Ir(111) with Al in a quarter of its top layer was studied in r²SCAN+rVV10 (remark: the added element's arrangement is assumed), where its d-band centre of top-layer Ir relative to the Fermi level equals -2.10 eV.